DFT results

When monoclinic Ba3Sr3Pb2SbGe3 [C2] is calculated with r2SCAN meta-GGA, the DOS near EF (about ±0.4 eV) is 0.491 states/eV per atom.
We ran HSE06 hybrid DFT on CaZn5Se2Te4 [P3m1] and found that its mass density is 4.944 g/cm3, its mean nearest-neighbor separation is 2.605 Å, its a-axis lattice constant is 4.291 Å, its length of lattice vector c is 21.81 Å and its ⟨dNN⟩ (Ca site, 4-fold coordination) is 2.976 Å.
We ran r2SCAN+D4 on monoclinic SbTeSe3 [P2_1/m] (external pressure of 3 GPa) (remark: doubtful: the cell's symmetry or starting geometry may have kept it from a lower structure) and found that its R at 589 nm is 43.19 %, its real refractive index (589 nm) is 3.151, its optical extinction coefficient at a wavelength of 589 nm is 2.225, its real refractive index (193 nm) is 1.155 and its optical extinction coefficient at a wavelength of 193 nm is 1.784.
When orthorhombic HfTi2GeO8 [Cmmm] is calculated with MACE-MPA-0 (machine-learned potential), the E_form is -2.93 eV atom⁻¹.
When trigonal Bi4As2Se3 [P-3m1] (+1.5% [1-100] uniaxial strain) is calculated with rev-vdW-DF2 (remark: doubtful: the gap is so narrow that the bands may be crossed or inverted), the theoretical Eg (direct) is 0.038 eV.
We ran rev-vdW-DF2 on orthorhombic CFN [Pmmn] and found that its electron effective mass m* is 0.75 m_e.
When Ti3HfNb2GeSi2 [Amm2] is calculated with PET-MAD-S 1.6 (machine-learned potential), the E_form is -0.72 eV atom⁻¹.
We ran PET-OMat-S (machine-learned potential) on RuCo3Si8 [Cmmm] and found that its polycrystalline shear modulus in the Voigt-Reuss-Hill approximation is 56.87 GPa, its Hill-averaged Young's modulus is 153.2 GPa, its Voigt-Reuss-Hill Poisson ratio ν_VRH is 0.347, its polycrystalline longitudinal sound velocity is 6.884 km s⁻¹, its polycrystalline shear wave velocity is 3.332 km s⁻¹ and its Debye temperature from elastic wave velocities is 467.3 K.
When tetragonal Ti2RuNi2Si5 [P4/mmm] is calculated with HSEsol, the DOS near EF (about ±0.4 eV) is 0.353 states/eV per atom.
We ran DFT (PBEsol) on cubic Sr4SO3 [P-43m] and found that its polycrystalline shear modulus in the Voigt-Reuss-Hill approximation is 8.38 GPa, its Hill-averaged Young's modulus is 23.94 GPa, its C11 is 61.88 GPa, its C12 is 51.82 GPa and its C44 is 11.80 GPa.
When monoclinic MgBeHg4S6 [Cm] is calculated with HSE06 hybrid DFT, the a-axis lattice constant is 6.953 Å, the b-axis lattice constant is 12.03 Å, the length of lattice vector c is 6.591 Å, the mass density is 6.192 g/cm3, the mean nearest-neighbor separation is 2.344 Å and the lattice angle β of the conventional cell is 90.11 degrees.
When orthorhombic Nb2Pd3Pt3 [Pmmm] is calculated with HSE06 hybrid DFT, the DOS near EF (about ±0.2 eV) is 0.312 states/eV per atom.